Computed values

Compound & Space group & Case & Theory & Remark & Result \\
\hline
V$_{5}$Se$_{4}$ & I4/m & - & MACE-MPA-0 (machine-learned potential) & - & formation energy -0.62 eV atom⁻¹ \\
TaMoN & P4/nmm & - & optB88-vdW & - & calculated electronic band gap 0.00 eV \\
chalcopyrite CuAlTe$_{2}$ & - & substitutional Pb on the Al site (Pb$_\text{Al}$), site fraction 1/8 & r2SCAN meta-GGA & - & substitution energy E$_{sub}$ 1.44 eV \\
BaMgPF & P4/nmm & (101) facet, film thickness 7.8 Å & vdW-DF-C09 & - & E$_{vac}$ − E$_{CBM}$ 2.37 eV \\
Mg5Y & P4/mmm & - & r2SCAN+D3(BJ) & - & average volume per atom 23.5 Å³/atom \\
CoGaGe & P4/nmm & (100) surface, 7.8 Å film & DFT-LDA & doubtful: it includes the strain energy of another functional's geometry & surface formation energy 1.45 J/m2 \\
rhombohedral β-CuCNS & - & substitutional vanadium on the Cu site, with 25% vanadium & HSE06 hybrid DFT & - & total magnetic moment per cell 4 Bohr magnetons; max. atomic spin moment m$_{s}$ 2.830 Bohr magnetons \\
CsNa2TaSe4 & I-42m & - & HSE06 hybrid DFT & - & calculated electronic band gap 2.94 eV \\